First-principles data

Task: estimate the DFT-PBEsol result for the (110) surface of barium vanadium sulfide in C222₁, orthorhombic (5.7 Å thick layer).
Answer: surface energy per unit area 0.3 J m-2